HfIrPdIn (F-43m) / HSE06 / elastic constant C44: 85.58 GPa / Poisson's ratio (Hill average): 0.403
Au2ZnSiTe4 (I-4, No. 82) / PET-OMat-S (machine-learned potential) / elastic constant C44: 26.62 GPa / Poisson's ratio (Hill average): 0.312 / longitudinal speed of sound in a polycrystal: 3.222 km/s / transverse speed of sound in a polycrystal: 1.683 km/s / elastic Debye temperature: 180.2 K
CuPdP (F-43m, No. 216) / PBEsol / elastic constant C44: 48.13 GPa / Drude plasma energy (mean over directions): 7.507 eV / resistivity times mean free path, ρλ (mean over directions): 6.912 10⁻¹⁶ Ω m² / Poisson's ratio (Hill average): 0.370 / longitudinal speed of sound in a polycrystal: 5.302 km/s / transverse speed of sound in a polycrystal: 2.409 km/s
Sn2CGe (P3m1, No. 156) / PET-MAD-S 1.6 (machine-learned potential) / elastic constant C44: 29.88 GPa / Poisson's ratio (Hill average): 0.279 / Vickers hardness (empirical estimate): 5.652 GPa / longitudinal speed of sound in a polycrystal: 4.461 km/s / transverse speed of sound in a polycrystal: 2.472 km/s / elastic Debye temperature: 293.4 K
Zr4C2SbS (P-6m2, No. 187) / PBEsol / elastic constant C44: 124.4 GPa / Poisson's ratio (Hill average): 0.277 / longitudinal speed of sound in a polycrystal: 6.290 km/s / transverse speed of sound in a polycrystal: 3.491 km/s / elastic Debye temperature: 457.1 K
In3GaAlP5 (R3m, No. 160) / PET-OMAD-S (machine-learned potential) / elastic constant C44: 29.82 GPa / Poisson's ratio (Hill average): 0.292 / Vickers hardness (empirical estimate): 5.128 GPa / longitudinal speed of sound in a polycrystal: 5.217 km/s / transverse speed of sound in a polycrystal: 2.829 km/s / elastic Debye temperature: 328.9 K
Cd3ZnSeTe3 (R3m) / PET-OMAD-S (machine-learned potential) / elastic constant C44: 13.33 GPa / Poisson's ratio (Hill average): 0.343 / longitudinal speed of sound in a polycrystal: 3.357 km/s / transverse speed of sound in a polycrystal: 1.641 km/s / elastic Debye temperature: 174.5 K
Ba2RuTaO6 (Fm-3m, No. 225) / PBEsol / elastic constant C44: 80.85 GPa / largest spin moment on one atom: 0.635 μB / Poisson's ratio (Hill average): 0.281 / longitudinal speed of sound in a polycrystal: 6.161 km/s / transverse speed of sound in a polycrystal: 3.398 km/s / elastic Debye temperature: 479.2 K
LaAlSb2S6 (R3m) / PET-OMAD-S+D3(BJ) (machine-learned potential) / elastic constant C44: 15.04 GPa / Poisson's ratio (Hill average): 0.424
HfNbSn (I4mm, No. 107) / PET-OMat-S (machine-learned potential) / elastic constant C44: 80.67 GPa / Poisson's ratio (Hill average): 0.288 / longitudinal speed of sound in a polycrystal: 4.497 km/s / transverse speed of sound in a polycrystal: 2.453 km/s / elastic Debye temperature: 297.2 K
Sc2O2S (P-3m1, No. 164) / PET-OMat-S+D3(BJ) (machine-learned potential) / elastic constant C44: 91.49 GPa / Poisson's ratio (Hill average): 0.276 / longitudinal speed of sound in a polycrystal: 7.966 km/s / transverse speed of sound in a polycrystal: 4.431 km/s / elastic Debye temperature: 618.3 K
CaCoCu2O4 (P4/mmm, No. 123) / r2SCAN (remark: doubtful) / elastic constant C44: 9.94 GPa / Poisson's ratio (Hill average): 0.348
HgInSbSe (R3m) / PBEsol / elastic constant C44: 15.90 GPa / Poisson's ratio (Hill average): 0.327 / longitudinal speed of sound in a polycrystal: 3.169 km/s / transverse speed of sound in a polycrystal: 1.607 km/s / elastic Debye temperature: 168.9 K
SnGeBi2S5 (R3m, No. 160) / rVV10 / elastic constant C44: 13.11 GPa / Poisson's ratio (Hill average): 0.323
NiSnTe2 (R-3m, No. 166) / MACE-MPA-0 (machine-learned potential) / elastic constant C44: 46.59 GPa / Poisson's ratio (Hill average): 0.303 / longitudinal speed of sound in a polycrystal: 3.578 km/s / transverse speed of sound in a polycrystal: 1.902 km/s / elastic Debye temperature: 218.5 K
Nb3W5 (I-4m2, No. 119) / PET-OMAD-S (machine-learned potential) / elastic constant C44: 80.57 GPa / Poisson's ratio (Hill average): 0.342 / longitudinal speed of sound in a polycrystal: 4.783 km/s / transverse speed of sound in a polycrystal: 2.342 km/s / elastic Debye temperature: 308.9 K